H2ZnO2 (P-3m1): theory against experiment

Lattice constant a: calculated: PBE+D3(BJ) 3.219 Å; r²SCAN+D3(BJ) 3.175 Å | experiment: 3.19 Å (trigonal C6 type, high-pressure form)
Density: calculated: rev-vdW-DF2 4.03 g/cm³; PBE+D3(BJ) 4.046 g/cm³; r²SCAN+rVV10 4.18 g/cm³; r²SCAN+D4 4.15 g/cm³; DFT-r2SCAN 4.08 g/cm³; r²SCAN+D3(BJ) 4.172 g/cm³ | experiment: 4 g/cm³ (CdI2 type (C6), high-pressure form, powder, synthesised above 120 kbar at 400 C)
Lattice constant c: calculated: PBE+D3(BJ) 4.546 Å; r²SCAN+D3(BJ) 4.507 Å | experiment: 4.65 Å (α, CdI2 type (C6))